Relaxed structures from a DFT study of an O vacancy near the interface of amorphous HfO2 on amorphous SiO2

They can include metastable forms and reference structures, such as a clean host or a free molecule. Learned potentials proposed many of the starting structures, and made any amorphous part.

A reaction's end (HHf40O149Si35, charge +1), relaxed in HSE06:
225
Lattice="11 0 0 0 11 0 0 0 24.3671" pbc="T T T"
O 6.973 3.736 0.057
Si 7.907 2.408 0.174
Hf 8.011 7.396 0.15
Hf 3.314 10.712 0.249
O 1.105 3.303 0.561
O 0.843 8.865 0.564
O 6.915 1.308 0.906
Hf 4.308 7.582 0.897
O 9.212 2.856 1.07
Hf 10.523 4.66 1.137
O 6.206 8.056 1.206
H 1.663 0.169 1.307
O 9.042 8.782 1.386
Hf 10.715 10.433 1.396
O 8.692 5.904 1.537
Hf 7.196 10.115 1.475
O 8.897 0.19 1.927
O 3.87 0.87 1.896
O 3.415 9.312 1.858
Hf 2.108 2.065 2.057
O 0.644 5.84 2.286
O 0.109 1.258 2.522
O 4.095 3.386 2.536
O 3.426 6.719 2.474
Hf 5.588 1.975 2.69
O 5.789 10.812 2.911
O 7.34 2.992 2.994
O 0.178 9.135 2.982
Hf 9.212 1.898 3.064
O 9.79 4.114 3.205
Hf 1.606 7.619 3.232
Hf 7.883 4.964 3.252
O 7.521 9.147 3.283
O 1.397 3.335 3.44
Hf 9.307 8.268 3.398
Hf 3.686 10.453 3.531
O 5.976 5.511 3.639
Hf 4.016 5.106 3.687
O 2.39 0.933 3.879
O 8.193 0.594 4.34
Hf 0.383 4.955 4.322
O 8.333 6.673 4.348
O 10.907 7.087 4.38
O 2.745 8.752 4.45
O 5.274 1.68 4.612
O 2.187 5.954 4.567
Hf 6.661 10.103 4.84
Hf 1.171 1.973 5.117
O 10.058 2.297 5.091
O 4.675 10.17 5.219
O 3.889 3.891 5.322
O 9.289 9.084 5.287
O 7.664 4.428 5.433
O 6.148 8.177 5.451
O 4.481 6.295 5.574
O 0.313 0.156 5.74
Hf 6.554 6.235 5.733
O 1.299 3.894 5.833
O 10.188 5.284 5.999
Hf 9.223 0.3 6.054
Hf 4.123 8.372 6.146
Hf 9.844 7.29 6.203
Hf 4.488 2.232 6.377
Hf 9.113 3.596 6.565
Hf 2.773 5.155 6.599
O 2.474 1.654 6.651
O 7.307 10.65 6.668
O 8.419 1.81 7.114
O 8.075 6.803 7.065
O 0.474 8.015 7.117
Hf 0.822 10.05 7.298
O 2.781 9.715 7.355
O 4.911 0.572 7.537
O 3.165 7.018 7.453
O 5.97 2.889 7.599
O 9.796 10.312 7.771
O 3.464 3.686 7.938
O 5.091 8.741 7.891
O 0.032 3.042 7.982
O 1.279 5.497 8.036
O 5.865 5.774 8.055
Hf 6.799 0.969 8.223
O 8.829 4.263 8.438
Hf 1.849 2.246 8.556
O 0.889 0.475 8.717
Hf 1.692 7.4 8.802
Hf 4.054 10.333 8.95
Hf 7.819 6.039 8.954
Hf 10.836 4.622 9.225
Hf 5.14 4.008 9.255
O 9.817 6.487 9.258
Hf 4.922 7.364 9.339
O 3.352 1.263 9.511
O 0.445 8.94 9.547
O 8.445 1.138 9.632
O 6.125 10.442 9.575
O 3.208 8.479 9.66
Hf 10.087 10.827 9.746
O 6.951 7.598 9.802
O 3.838 5.771 9.927
O 5.982 2.206 10.054
O 6.907 4.626 10.181
O 1.396 3.53 10.271
O 1.1 6.271 10.499
Hf 7.978 2.902 10.601
O 9.082 9.274 10.649
O 9.847 3.696 10.872
Hf 10.427 7.682 10.892
O 4.002 3.629 11.008
Hf 7.07 9.347 10.997
O 10.82 0.918 11.16
O 5.141 8.329 11.282
O 3.925 10.576 11.256
Hf 4.205 1.659 11.409
Hf 2.616 5.067 11.46
Hf 0.277 2.628 11.912
O 8.992 6.645 11.882
O 7.357 10.89 12.149
Si 4.2 9.297 12.204
O 2.374 1.889 12.343
O 7.866 2.426 12.457
O 0.367 7.91 12.571
O 5.45 1.552 12.91
O 1.046 4.36 12.972
O 3.51 5.906 13.001
O 7.279 8.2 12.969
O 2.941 8.703 13.013
Si 7.013 1.173 13.056
Si 8.413 7.046 13.311
O 5.24 9.727 13.404
Si 1.852 1.433 13.848
O 0.334 1.937 13.788
O 1.957 10.86 13.978
O 7.725 5.846 14.133
Si 0.071 7.62 14.121
Si 6.19 8.659 14.147
O 9.669 4.174 14.281
O 9.467 7.79 14.294
Si 0.264 4.58 14.433
Si 4.343 6.041 14.373
O 5.385 7.302 14.41
Si 2.307 9.362 14.368
O 7.463 0.889 14.577
O 5.076 4.61 14.601
O 0.453 6.16 14.648
O 2.81 2.152 14.904
O 0.977 8.664 14.938
Si 8.411 4.77 15.14
O 7.081 9.362 15.294
O 3.391 9.339 15.559
O 7.231 3.816 15.74
O 3.492 6.301 15.743
O 0.727 3.91 15.825
Si 7.686 10.831 15.753
Si 5.615 3.911 15.966
O 4.957 2.458 16.275
O 9.226 10.901 16.274
Si 3.409 2.01 16.396
O 9.104 5.495 16.402
O 0.314 1.464 16.844
O 3.11 0.533 16.94
O 6.835 0.25 17.047
Si 3.355 9.958 17.047
Si 0.911 2.97 17.121
O 5.076 4.823 17.212
Si 4.218 6.209 17.196
O 2.511 2.943 17.372
Si 10.027 0.68 17.457
O 5.345 7.339 17.451
O 4.763 9.817 17.74
Si 8.943 5.739 17.98
O 2.348 9.1 17.97
O 9.161 1.827 18.236
Si 6.162 10.371 18.197
O 3.105 6.508 18.334
O 7.644 6.575 18.284
O 0.179 3.478 18.481
O 10.218 6.563 18.507
Si 6.442 7.528 18.62
O 7.001 9.047 18.598
O 10.422 10.628 18.628
O 8.736 4.351 18.763
Si 2.591 7.895 19.032
Si 9.703 3.115 19.066
O 5.974 0.307 19.477
O 1.22 7.603 19.767
Si 10.673 7.253 19.881
O 5.874 7.112 20.084
Si 9.9 10.23 20.108
O 3.63 8.397 20.187
O 9.874 8.624 20.215
O 8.429 10.811 20.415
Si 7.019 0.548 20.657
O 9.667 2.877 20.685
O 7.19 2.133 20.795
O 10.449 6.211 21.109
Si 4.691 7.568 21.083
O 10.894 10.878 21.223
Si 8.346 2.879 21.629
O 3.887 6.312 21.715
O 7.822 4.356 22.006
O 6.336 10.983 21.995
O 5.379 8.513 22.234
O 1.011 1.927 22.521
Si 0.471 0.389 22.622
O 5.204 4.267 22.603
O 0.981 7.57 22.641
Si 10.614 6.638 22.658
O 2.612 4.102 22.823
Si 3.876 5.156 22.86
O 8.489 2.071 23.05
Si 6.111 9.753 22.967
O 1.773 10.338 22.962
Si 6.679 4.67 23.117
O 9.381 7.517 23.149
Si 1.9 2.839 23.532
Si 1.586 8.728 23.537
O 6.774 6.196 23.551
O 10.722 5.402 23.705
O 3.176 8.604 23.847
O 7.453 9.375 23.793
O 10.565 0.176 23.915
O 2.894 1.757 24.25
O 5.211 10.329 24.218
O 3.952 5.907 24.282

A reaction's end (HHf40O149Si35, charge +1), relaxed in HSE06:
225
Lattice="11 0 0 0 11 0 0 0 24.3671" pbc="T T T"
O 6.95 3.644 0.073
Si 7.944 2.361 0.183
Hf 7.985 7.336 0.167
Hf 3.278 10.863 0.16
O 0.944 8.883 0.465
O 1.139 3.292 0.554
O 7 1.232 0.94
Hf 4.314 7.617 0.855
O 9.255 2.817 1.062
Hf 10.546 4.655 1.131
H 1.719 8.966 1.081
O 6.209 7.998 1.257
O 8.967 8.67 1.414
Hf 10.894 10.614 1.44
O 8.708 5.803 1.476
Hf 7.252 10.064 1.499
O 3.912 0.865 1.825
O 3.199 9.192 1.822
O 9.016 0.146 1.984
Hf 2.15 2.054 2.036
O 0.671 5.832 2.275
O 4.188 3.372 2.545
O 3.489 6.692 2.46
O 0.174 1.321 2.602
Hf 5.637 1.943 2.702
O 0.277 9.106 2.846
O 5.752 10.762 2.888
O 7.372 3 2.974
Hf 9.221 1.904 3.082
O 9.821 4.111 3.2
Hf 7.92 4.969 3.246
Hf 1.692 7.569 3.27
O 7.568 9.208 3.349
O 1.443 3.352 3.447
Hf 9.367 8.324 3.398
Hf 3.646 10.414 3.456
O 6.021 5.531 3.644
Hf 4.072 5.09 3.685
O 2.493 0.969 3.887
O 8.178 0.636 4.346
Hf 0.414 4.946 4.314
O 8.378 6.712 4.303
O 10.953 7.103 4.373
O 2.749 8.74 4.479
O 5.401 1.657 4.639
O 2.231 5.937 4.566
Hf 6.614 10.18 4.842
Hf 1.207 1.985 5.09
O 10.077 2.303 5.092
O 4.618 10.191 5.178
O 3.929 3.883 5.322
O 9.401 9.118 5.293
O 7.702 4.458 5.42
O 6.153 8.227 5.446
O 4.519 6.303 5.574
O 0.34 0.171 5.714
Hf 6.588 6.283 5.696
O 1.326 3.896 5.839
Hf 9.24 0.31 6.047
O 10.218 5.293 5.984
Hf 9.883 7.3 6.192
Hf 4.141 8.39 6.154
Hf 4.521 2.219 6.368
O 2.499 1.661 6.643
Hf 9.137 3.606 6.56
Hf 2.805 5.154 6.603
O 7.326 10.659 6.664
O 8.101 6.826 7.046
O 8.438 1.821 7.116
O 0.498 8.026 7.125
Hf 0.843 10.066 7.275
O 3.178 7.026 7.443
O 2.799 9.723 7.36
O 4.938 0.566 7.533
O 5.986 2.89 7.6
O 9.822 10.336 7.766
O 3.485 3.692 7.939
O 5.109 8.75 7.898
O 0.047 3.051 7.982
O 1.3 5.504 8.033
O 5.879 5.788 8.067
Hf 6.823 0.978 8.229
O 8.851 4.286 8.423
Hf 1.866 2.255 8.541
O 0.916 0.479 8.705
Hf 1.709 7.41 8.803
Hf 7.831 6.051 8.939
Hf 4.07 10.341 8.954
Hf 10.852 4.633 9.223
Hf 5.16 4.016 9.254
O 9.83 6.497 9.262
Hf 4.942 7.371 9.346
O 3.37 1.274 9.503
O 8.463 1.141 9.639
O 0.456 8.947 9.559
O 6.143 10.451 9.582
O 3.224 8.486 9.661
Hf 10.116 10.827 9.742
O 6.971 7.607 9.807
O 3.849 5.782 9.928
O 5.999 2.213 10.054
O 6.933 4.63 10.174
O 1.411 3.538 10.27
O 1.111 6.276 10.496
Hf 7.989 2.902 10.612
O 9.097 9.288 10.656
O 9.858 3.701 10.867
Hf 10.435 7.686 10.895
O 4.017 3.639 11.005
Hf 7.087 9.358 11.004
O 10.847 0.925 11.15
O 5.155 8.34 11.288
O 3.93 10.584 11.253
Hf 4.207 1.669 11.404
Hf 2.626 5.074 11.453
Hf 0.289 2.638 11.905
O 8.988 6.665 11.888
Si 4.206 9.307 12.203
O 7.358 10.898 12.168
O 2.383 1.897 12.346
O 7.868 2.432 12.469
O 0.376 7.894 12.578
O 5.446 1.565 12.906
O 1.048 4.363 12.977
O 3.511 5.917 12.997
O 7.283 8.22 12.991
O 2.943 8.712 13.009
Si 7.005 1.183 13.065
Si 8.413 7.06 13.32
O 5.233 9.74 13.411
Si 1.852 1.439 13.847
O 0.333 1.94 13.782
O 1.956 10.866 13.98
O 7.723 5.856 14.136
Si 0.075 7.614 14.128
Si 6.181 8.673 14.157
O 9.663 4.175 14.268
O 9.472 7.793 14.305
Si 0.258 4.576 14.433
Si 4.339 6.051 14.371
O 5.379 7.312 14.413
Si 2.307 9.367 14.365
O 7.421 0.911 14.598
O 5.071 4.62 14.602
O 0.451 6.155 14.662
O 2.8 2.161 14.91
O 0.982 8.663 14.938
Si 8.408 4.77 15.132
O 7.049 9.384 15.32
O 3.387 9.345 15.561
O 7.225 3.823 15.739
O 3.483 6.307 15.739
O 0.704 3.896 15.828
Si 7.648 10.855 15.773
Si 5.609 3.921 15.967
O 4.943 2.473 16.284
O 9.195 10.924 16.271
Si 3.395 2.022 16.402
O 9.117 5.482 16.394
O 3.102 0.541 16.943
O 0.293 1.456 16.874
Si 3.347 9.966 17.047
O 6.817 0.281 17.084
Si 0.889 2.966 17.131
O 5.073 4.837 17.213
Si 4.212 6.221 17.191
O 2.491 2.944 17.381
O 5.336 7.356 17.434
Si 9.985 0.691 17.465
O 4.754 9.823 17.74
Si 8.943 5.753 17.962
O 2.342 9.112 17.978
O 9.124 1.848 18.235
O 7.645 6.601 18.234
Si 6.143 10.384 18.219
O 3.104 6.521 18.335
O 0.153 3.484 18.489
O 10.216 6.581 18.489
Si 6.442 7.543 18.592
O 7 9.062 18.585
O 10.329 10.622 18.636
O 8.719 4.381 18.769
Si 2.591 7.905 19.035
Si 9.672 3.132 19.066
O 5.916 0.268 19.532
O 1.216 7.615 19.768
Si 10.669 7.255 19.871
O 5.884 7.121 20.057
Si 9.825 10.221 20.119
O 3.628 8.4 20.2
O 9.863 8.616 20.235
O 8.345 10.753 20.472
Si 6.947 0.509 20.728
O 9.616 2.882 20.682
O 7.142 2.094 20.841
O 10.446 6.187 21.081
Si 4.709 7.561 21.069
O 10.81 10.929 21.203
Si 8.308 2.859 21.641
O 3.906 6.289 21.67
O 7.762 4.324 22.037
O 6.253 10.973 22.082
O 5.403 8.471 22.243
O 0.938 1.958 22.529
Si 0.4 0.422 22.599
Si 10.588 6.612 22.632
O 0.905 7.631 22.572
O 5.141 4.224 22.665
O 2.546 4.15 22.768
Si 3.836 5.167 22.843
O 1.744 10.386 22.835
O 8.512 2.043 23.05
Si 6.088 9.707 23.038
O 9.333 7.443 23.133
Si 6.626 4.611 23.164
Si 1.65 8.785 23.326
Si 1.879 2.871 23.493
O 6.698 6.13 23.618
O 10.786 5.403 23.691
O 3.188 8.658 23.732
O 7.461 9.332 23.808
O 10.542 0.112 23.903
O 2.969 1.816 24.107
O 3.864 5.963 24.241
O 5.207 10.171 24.35
